Calculated properties

Task: estimate the rMS-RPBEl result for a neutral Zn-on-Sb antisite in SrZnSbF in P4/nmm (32-atom cell, from the pure elements) (remark: doubtful: it includes the strain energy of another functional's geometry).
Answer: formation energy 1.60 eV

Q: What does PET-OMAD-S (machine-learned potential) give for a neutral Ag vacancy defect (VAg) (site 1 of 2) in BiAg3Se4 in Pmn21 (supercell size: 32 atoms, reference: pure elements) (remark: doubtful: the cells may differ in a second way, such as a distortion that only some of them made, so their differences needn't come from the stated change)?
A: The formation energy is 0.55 eV.

Q: What does PBEsol give for a neutral H interstitial defect (H_i) in ScYMg14 in P4/mmm (supercell size: 64 atoms, reference: pure elements)?
A: The formation energy is -0.26 eV.

Task: estimate the N12 result for a neutral Ba vacancy defect (VBa) in CuBa2O2F in R-3m (supercell size: 42 atoms, reference: pure elements) (remark: doubtful: it includes the strain energy of another functional's geometry).
Answer: formation energy 5.98 eV

Q: What does WC give for a neutral Pd-on-P antisite defect (PdP) (4-fold site) in GaPd7Ca2P3 in I-4m2 (supercell size: 26 atoms, reference: pure elements) (remark: doubtful: it includes the strain energy of another functional's geometry)?
A: The formation energy is 2.85 eV.

Q: What does SOGGA give for a neutral S vacancy defect (VS) (next to 4 Ni) in AgNi6S8 in R-3 (supercell size: 30 atoms, reference: pure elements) (remark: doubtful: it includes the strain energy of another functional's geometry)?
A: The formation energy is 0.99 eV.

Q: What does r2SCAN give for a neutral Sb vacancy defect (VSb) (site 2 of 6) in Ga5InSb6 in P1 (supercell size: 24 atoms, reference: pure elements) (remark: doubtful: this method may have relaxed the cell to another structure than the given one)?
A: The formation energy is 2.58 eV.

Q: What does HSE06 give for a neutral N vacancy defect (VN) (site 1 of 3) in Hf6CN5 in P2/m (supercell size: 24 atoms, reference: pure elements) (remark: doubtful: it includes the strain energy of another functional's geometry)?
A: The formation energy is 3.42 eV.

Q: What does HSE06 give for a neutral H interstitial defect (H_i) in Mo8Ti in I4/mmm (27-atom host supercell, Ti-rich regime) (remark: doubtful: it includes the strain energy of another functional's geometry)?
A: The formation energy is -0.11 eV.

Task: estimate the rev-vdW-DF2 result for a neutral La vacancy defect (VLa) in IrLaCa in Pnma (supercell size: 24 atoms, reference: pure elements) (remark: doubtful: it includes the strain energy of another functional's geometry).
Answer: formation energy 2.50 eV

Q: What does PBEsol give for a neutral Y vacancy defect (VY) (next to 5 Ga and 3 Zn) in Ga2ZnY3 in P-3m1 (supercell size: 36 atoms, reference: pure elements)?
A: The formation energy is 2.07 eV.

Q: What does r2SCAN give for a neutral Au vacancy defect (VAu) in Zn4AuPtLa2 in Amm2 (supercell size: 32 atoms, reference: pure elements)?
A: The formation energy is 1.70 eV.

Task: estimate the MACE-MPA-0 (machine-learned potential) result for a neutral Nb-on-Ta antisite defect (NbTa) (site 1 of 2) in NbTa2TiC4 in R3m (supercell size: 32 atoms, reference: pure elements).
Answer: formation energy 0.25 eV

Task: estimate the PBEsol result for a neutral As vacancy in CaCuAs in P-6m2 (24-atom cell, from the pure elements).
Answer: formation energy 3.38 eV

Q: What does r2SCAN give for a neutral O interstitial defect (O_i) in AlPt2 in I4/mmm (27-atom host supercell, Al-rich regime) (remark: doubtful)?
A: The formation energy is 0.29 eV.

Task: estimate the HSE06 result for a neutral Ge vacancy defect (VGe) in SnSr2Ge2 in P4/mbm (supercell size: 30 atoms, reference: pure elements) (remark: doubtful: it includes the strain energy of another functional's geometry).
Answer: formation energy 0.51 eV

Task: estimate the AM05 result for a neutral La vacancy defect (VLa) (7-fold site) in Sn2Zn2La3 in Immm (supercell size: 35 atoms, reference: pure elements) (remark: doubtful: it includes the strain energy of another functional's geometry).
Answer: formation energy 3.18 eV

Task: estimate the r2SCAN+D3(BJ) result for a neutral Zr vacancy defect (VZr) in ordered ZrBr2.5Cl0.5 in Amm2 (supercell size: 32 atoms, reference: pure elements).
Answer: formation energy 1.88 eV

Task: estimate the PET-OMat-S (machine-learned potential) result for a neutral Au vacancy defect (VAu) in ZnAu2Ni in P4/mmm (supercell size: 32 atoms, reference: pure elements).
Answer: formation energy 0.96 eV

Q: What does HSE06 give for a neutral Al-on-C antisite defect (AlC) in AlTi8C4 in C2/m (supercell size: 26 atoms, reference: pure elements) (remark: doubtful: it includes the strain energy of another functional's geometry)?
A: The formation energy is 5.66 eV.

Q: What does PBEsol give for a neutral Pd vacancy defect (VPd) (next to 2 Au, 4 In and 6 Pd) in In2AuPd5 in I4/mmm (supercell size: 32 atoms, reference: pure elements)?
A: The formation energy is 1.29 eV.

Task: estimate the PET-OMat-S+D3(BJ) (machine-learned potential) result for a neutral As vacancy defect (VAs) (8-fold site) in TaAs2 in C2/m (36-atom host supercell, Ta-rich regime).
Answer: formation energy 2.33 eV

Task: estimate the r2SCAN+D3(BJ)-ATM result for a neutral Te-on-Sc antisite (site 2 of 2) in Sc2Bi3SbTe9 in P1 (30-atom cell, from the pure elements).
Answer: formation energy 4.28 eV

Q: What does r2SCAN give for a neutral C vacancy defect (VC) in Sc8C3NS3 in R-3m (supercell size: 30 atoms, reference: pure elements)?
A: The formation energy is 2.39 eV.

Q: What does r2SCAN+SOC give for a neutral C vacancy defect (VC) in AuTi4C2As in P-6m2 (supercell size: 32 atoms, reference: pure elements)?
A: The formation energy is 2.87 eV.

Task: estimate the vdW-DF2 result for a neutral Cu vacancy defect (VCu) (11-fold site) in In2Cu3 in P-3m1 (45-atom host supercell, Cu-rich regime) (remark: doubtful: it includes the strain energy of another functional's geometry).
Answer: formation energy -0.72 eV

Q: What does r2SCAN give for a neutral W vacancy (next to 1 Mo and 7 W) in W4Mo3 in R3m (28-atom cell, Mo-rich)?
A: The formation energy is 3.66 eV.

Q: What does BEEF-vdW give for a neutral Pd vacancy defect (VPd) (site 4 of 5) in InPd14Sb in P4/mmm (supercell size: 32 atoms, reference: pure elements) (remark: doubtful: it includes the strain energy of another functional's geometry)?
A: The formation energy is 1.20 eV.

Q: What does rev-vdW-DF2 give for a neutral Ta vacancy defect (VTa) (site 1 of 2) in Ta3ZrC4 in Pmmm (supercell size: 32 atoms, reference: pure elements) (remark: doubtful: it includes the strain energy of another functional's geometry)?
A: The formation energy is 5.03 eV.

Task: estimate the PBEsol result for a neutral Nb vacancy in NbRh7 in Fm-3m (32-atom cell, Nb-rich).
Answer: formation energy 3.01 eV

Task: estimate the HSE06 result for a neutral Hf-on-Fe antisite defect (Hf_Fe) in FeV3Hf2 in R-3m (supercell size: 24 atoms, reference: pure elements) (remark: doubtful: it includes the strain energy of another functional's geometry).
Answer: formation energy 0.92 eV

Task: estimate the PBEsol result for a neutral O vacancy defect (VO) (site 3 of 4) in RhLa4O7 in C2/m (supercell size: 36 atoms, reference: pure elements).
Answer: formation energy 3.14 eV